We ran HSE06 hybrid DFT on Cr incorporated on the Al sublattice (Cr_Al) in luzonite Ga0.75Al0.25As (alloy with an ordered atomic arrangement) and found that its distance from the Cr atom to its nearest neighbour, As (charge +1) is 2.44 Å, its displacement of the Cr atom from the lattice site (charge +1) is 0.02 Å, its distance from the Cr atom to its nearest neighbour, As (charge 0) is 2.46 Å, its displacement of the Cr atom from the lattice site (charge 0) is 0.12 Å, its distance from the Cr atom to its nearest neighbour, As (charge -1) is 2.49 Å and its displacement of the Cr atom from the lattice site (charge -1) is 0.00 Å.